Relaxed structures from a DFT study of N on O's site next to Y on Hf's site in HfSiO4 (I41/amd)

They can include metastable forms, forms that only their symmetry keeps from distorting, and reference structures, such as a clean host or a free molecule. Many lattices were held, and may come from another functional. Learned potentials proposed many of the starting structures, and made any amorphous part.

A supercell with the defect (29 Hf, 1 N, 119 O, 30 Si and 1 Y atoms, net moment 2 μB), relaxed in HSE06:
180
Lattice="9.8718 3.2906 8.9562 3.2906 -9.8718 -8.9562 -3.2906 9.8718 -8.9562" pbc="T T T"
O -0.01 0.433 -16.756
Si -0.004 1.646 -15.675
O 1.2 -1.634 -15.263
O 1.212 1.64 -14.596
Hf 3.279 1.64 -14.182
O 3.285 -0.437 -13.783
O 0.023 3.715 -13.103
Si 3.243 -1.645 -12.692
Hf -0.005 1.647 -12.687
O 2.08 -4.925 -12.274
O 2.076 1.634 -12.28
O 4.5 1.664 -12.278
O 2.02 -1.645 -11.625
O 4.427 -1.614 -11.603
Si 3.296 -4.934 -11.196
Si 3.286 1.643 -11.195
Hf 0.016 4.928 -11.193
O -0.006 0.436 -10.783
O 6.577 0.543 -10.848
O 0.007 2.856 -10.783
O 6.58 2.944 -10.754
O 3.298 -6.148 -10.115
O 3.3 -3.722 -10.113
O 3.28 0.436 -10.108
O 3.291 2.859 -10.118
Hf 3.295 -8.224 -9.7
Hf 3.289 -1.643 -9.703
Si -0.001 1.646 -9.7
Si 6.576 1.689 -9.709
Hf 3.295 4.927 -9.702
O 1.208 -1.638 -9.291
O -1.21 4.929 -9.296
O 1.219 4.931 -9.287
O 5.37 4.97 -9.285
O 5.322 -1.654 -9.172
O 5.376 -4.977 -8.607
O 1.212 1.647 -8.619
O 5.365 1.655 -8.625
O 7.788 1.654 -8.627
O -1.219 8.221 -8.623
Hf 3.304 -4.935 -8.21
Si 6.581 -1.651 -8.158
Hf 3.288 1.636 -8.211
Si -0.001 4.93 -8.212
Si 6.585 4.948 -8.207
O 3.295 -7.013 -7.799
O 3.266 -2.871 -7.789
O 3.264 -0.431 -7.789
O 3.296 3.712 -7.806
O 3.29 6.138 -7.807
O 6.583 -2.872 -7.087
O 6.579 -0.428 -7.09
O -0.001 3.719 -7.129
O 6.583 3.728 -7.135
O -0.005 6.144 -7.134
O 6.59 6.156 -7.125
Hf 6.586 -4.943 -6.708
Si 3.287 -1.651 -6.718
Hf 0.003 1.647 -6.717
Hf 6.575 1.646 -6.716
Si 3.292 4.921 -6.723
Hf -0.03 8.215 -6.729
O 2.057 8.152 -6.364
O 4.524 8.151 -6.364
O 2.091 -4.947 -6.304
O 4.515 -4.94 -6.306
O 2.074 1.642 -6.305
O 4.501 1.637 -6.309
O 8.647 1.651 -6.314
O 2.076 -1.654 -5.632
O 4.502 -1.651 -5.637
O 8.663 -1.635 -5.64
O 2.076 4.921 -5.645
O 4.507 4.925 -5.643
O 8.657 4.941 -5.636
Si 3.291 8.053 -5.349
Si 3.306 -4.943 -5.224
Hf 6.584 -1.645 -5.217
Si 3.289 1.631 -5.228
Si 9.854 1.659 -5.23
Hf 0.002 4.935 -5.226
Hf 6.581 4.939 -5.225
O 6.592 -6.153 -4.811
O 6.588 -3.725 -4.798
O -0.003 0.433 -4.811
O 6.578 0.434 -4.803
O -0.001 2.859 -4.814
O 6.577 2.86 -4.816
O -0.021 7.013 -4.821
O 6.599 7.015 -4.817
N 3.292 9.571 -4.429
O 3.288 0.415 -4.151
O 9.849 0.447 -4.151
O 9.85 2.872 -4.151
O 3.29 6.971 -4.193
O 3.309 -3.728 -4.149
O 9.878 -3.677 -4.147
O 3.29 2.839 -4.145
Si 6.592 -4.94 -3.727
Hf 3.29 -1.661 -3.739
Hf 9.879 -1.612 -3.739
Si -0.001 1.647 -3.731
Si 6.574 1.65 -3.73
Hf 3.292 4.894 -3.714
Si 6.628 8.23 -3.736
O 1.211 -1.655 -3.323
O 5.366 -1.647 -3.322
O 7.8 -1.638 -3.322
O 1.213 4.921 -3.328
O 5.372 4.92 -3.326
O 7.795 4.941 -3.316
O 1.212 1.636 -2.65
O 7.85 8.224 -2.67
O 5.381 -4.946 -2.645
O 7.807 -4.93 -2.647
O 5.362 1.64 -2.648
O 7.783 1.657 -2.645
O 5.443 8.264 -2.647
Si 6.583 -1.643 -2.251
Hf 9.878 -4.871 -2.226
Hf 3.288 1.605 -2.243
Hf 9.855 1.66 -2.237
Si 6.58 4.936 -2.237
Y 3.29 8.176 -2.144
O 3.288 -2.873 -1.833
O 9.883 -2.826 -1.83
O 3.278 -0.454 -1.837
O 9.877 -0.409 -1.831
O 3.293 3.63 -1.805
O 3.296 6.01 -1.841
O 6.585 -2.858 -1.169
O 6.582 -0.432 -1.166
O 6.578 3.722 -1.155
O 6.576 6.149 -1.154
O 6.587 10.312 -1.154
Si 3.281 -1.662 -0.753
Si 9.883 -1.617 -0.749
Hf 6.576 1.65 -0.745
Si 3.297 4.848 -0.733
Hf 6.582 8.233 -0.748
O 11.09 -4.904 -0.331
O 2.075 1.616 -0.326
O 4.509 1.612 -0.326
O 8.649 1.649 -0.328
O 4.55 8.219 -0.216
O 4.5 -1.651 0.313
O 8.664 -1.63 0.317
O 11.094 -1.634 0.335
O 8.658 4.931 0.336
O 4.508 4.893 0.351
Hf 6.581 -1.655 0.692
Si 3.293 1.626 0.749
Si 9.869 1.649 0.747
Hf 6.583 4.941 0.748
Hf 6.57 11.518 0.742
O 6.583 0.413 1.172
O 6.58 2.853 1.166
O 6.611 7.009 1.169
O 6.607 9.45 1.162
O 3.297 0.416 1.832
O 9.865 0.433 1.826
O 3.296 2.84 1.834
O 9.868 2.858 1.834
Hf 9.902 -1.646 2.229
Si 6.581 1.636 2.242
Si 6.589 8.233 2.237
O 7.801 4.949 2.652
O 5.373 4.956 2.654
O 5.371 1.646 3.334
O 7.791 1.649 3.333
O 7.799 8.241 3.325
Hf 9.882 1.648 3.731
Si 6.587 4.991 3.725
O 9.879 -0.434 4.126
O 6.585 3.789 4.818
Hf 6.58 1.799 5.277
O 8.659 1.668 5.634
O 8.657 4.95 6.306
Si 9.873 1.649 6.718
O 9.868 2.864 7.796

A supercell with the defect (29 Hf, 1 N, 119 O, 30 Si and 1 Y atoms), relaxed in HSE06:
180
Lattice="9.8718 3.2906 8.9562 3.2906 -9.8718 -8.9562 -3.2906 9.8718 -8.9562" pbc="T T T"
O -0.017 0.522 -16.763
Si -0.004 1.693 -15.665
O 1.27 -1.657 -15.225
O 1.21 1.671 -14.58
Hf 3.285 1.665 -14.168
O 3.331 -0.431 -13.724
O 0.011 3.728 -13.103
Hf -0.005 1.649 -12.691
Si 3.31 -1.649 -12.645
O 2.083 -4.941 -12.268
O 2.075 1.65 -12.286
O 4.506 1.657 -12.272
O 2.086 -1.652 -11.589
O 4.521 -1.641 -11.577
Si 3.299 -4.942 -11.19
Si 3.282 1.652 -11.201
Hf -0.008 4.95 -11.203
O -0.013 0.433 -10.782
O 6.565 0.432 -10.794
O -0.007 2.866 -10.79
O 6.533 2.856 -10.788
O 3.29 -6.149 -10.105
O 3.296 -3.72 -10.121
O 3.26 0.435 -10.129
O 3.258 2.871 -10.125
Hf 3.337 -8.227 -9.662
Hf 3.295 -1.635 -9.7
Si 6.487 1.643 -9.71
Si -0.02 1.652 -9.71
Hf 3.281 4.935 -9.704
O 1.21 -1.646 -9.291
O 5.37 -1.633 -9.279
O -1.211 4.937 -9.303
O 5.364 4.943 -9.29
O 1.204 4.975 -9.286
O 5.268 1.635 -8.652
O 5.372 -4.932 -8.624
O 1.188 1.657 -8.627
O 7.646 1.673 -8.6
Hf 3.293 -4.92 -8.219
Si 6.587 -1.645 -8.207
Y 9.739 1.582 -8.163
Hf 3.251 1.663 -8.22
Si 6.585 4.93 -8.215
Si -0.013 4.967 -8.205
O 3.302 -6.954 -7.779
O 3.305 -2.847 -7.824
O 3.284 -0.413 -7.818
O 3.279 3.747 -7.812
O 3.261 6.171 -7.8
O 6.595 -2.861 -7.129
O 6.594 -0.434 -7.123
O -0.004 3.747 -7.126
O 6.561 3.728 -7.119
O -0.07 6.19 -7.125
O 6.591 6.152 -7.144
Si 3.302 -1.631 -6.753
Hf 6.586 -4.937 -6.715
Hf -0.013 1.648 -6.722
Hf 6.555 1.649 -6.708
Si 3.277 4.952 -6.721
Hf 0.039 8.241 -6.578
O 2.081 -4.913 -6.304
O 4.513 -4.923 -6.313
O 2.058 1.698 -6.324
O 4.487 1.671 -6.331
O 2.094 8.235 -6.319
O 4.503 8.214 -6.327
O 8.6 1.628 -6.175
O 2.086 -1.641 -5.69
O 4.517 -1.64 -5.674
O 8.669 -1.686 -5.612
O 2.06 4.947 -5.646
O 4.493 4.961 -5.646
O 8.656 4.96 -5.624
Si 3.278 1.679 -5.253
Si 3.302 -4.933 -5.231
Hf 6.598 -1.649 -5.23
Si 9.895 1.637 -5.207
Hf -0.011 4.915 -5.212
Hf 6.577 4.93 -5.232
Si 3.312 8.23 -5.227
O 6.577 -6.146 -4.803
O 6.594 -3.725 -4.818
O 0.053 0.423 -4.819
O 6.538 0.419 -4.802
O -0.045 2.846 -4.808
O 6.555 2.86 -4.809
O 0.046 7.009 -4.772
O 6.587 7.002 -4.837
O 3.321 -3.721 -4.154
O 3.269 0.451 -4.21
O 3.311 2.886 -4.164
O 3.273 7.016 -4.153
O 9.902 -3.746 -4.127
O 9.916 0.42 -4.125
O 9.91 2.856 -4.129
O 3.313 9.441 -4.147
Hf 3.321 -1.634 -3.822
Si 6.583 -4.928 -3.726
Hf 9.879 -1.654 -3.719
Si 0.024 1.627 -3.725
Si 6.581 1.642 -3.736
Hf 3.292 4.951 -3.736
Si 6.577 8.201 -3.738
O 1.262 -1.793 -3.433
O 5.385 -1.691 -3.363
O 7.802 -1.643 -3.294
O 1.218 4.919 -3.32
O 5.365 4.939 -3.328
O 7.791 4.916 -3.323
O 7.8 1.621 -2.66
O 1.258 1.734 -2.685
O 5.357 8.152 -2.671
O 7.804 8.181 -2.677
O 5.367 -4.922 -2.646
O 7.796 -4.921 -2.643
O 5.377 1.669 -2.648
Hf 3.305 1.692 -2.275
Hf 9.885 -4.947 -2.232
Si 6.562 -1.653 -2.249
Hf 9.875 1.643 -2.237
Si 6.577 4.915 -2.245
Hf 3.307 8.225 -2.231
O 3.466 -0.377 -1.993
O 3.234 -2.821 -1.855
O 9.882 -2.867 -1.82
O 9.867 -0.437 -1.821
O 3.32 3.743 -1.836
O 3.284 6.157 -1.827
O 6.545 10.161 -1.271
N 0.552 -0.506 -1.159
O 6.576 3.697 -1.165
O 6.58 6.115 -1.155
O 6.523 -2.846 -1.141
O 6.515 -0.449 -1.15
Si 3.202 -1.52 -0.906
Si 9.862 -1.649 -0.743
Hf 6.577 1.638 -0.749
Si 3.295 4.945 -0.745
Hf 6.581 8.177 -0.739
O 11.09 -4.961 -0.342
O 1.673 -1.111 -0.348
O 4.522 1.623 -0.314
O 8.652 1.63 -0.337
O 2.115 1.695 -0.346
O 4.501 8.208 -0.34
O 8.628 -1.651 0.322
O 11.069 -1.638 0.342
O 4.505 4.928 0.34
O 8.646 4.933 0.334
O 4.165 -1.61 0.383
Hf 6.578 -1.647 0.73
Si 9.867 1.643 0.743
Hf 6.578 4.893 0.748
Si 3.303 1.64 0.759
O 6.598 9.296 1.144
O 6.577 0.405 1.169
O 6.591 2.826 1.163
O 6.583 6.91 1.194
O 9.864 0.429 1.825
O 3.309 2.854 1.842
O 9.865 2.859 1.82
O 3.242 0.426 1.853
Hf 9.879 -1.652 2.242
Si 6.586 1.622 2.253
Si 6.588 8.136 2.254
O 5.367 4.903 2.669
O 7.799 4.891 2.661
O 5.369 1.627 3.328
O 7.8 1.632 3.339
O 7.796 8.181 3.343
Hf 9.887 1.638 3.718
Si 6.587 4.915 3.741
O 9.832 -0.45 4.14
O 6.587 3.708 4.826
Hf 6.599 1.645 5.241
O 8.706 1.727 5.685
O 8.709 4.82 6.348
Si 9.986 1.53 6.676
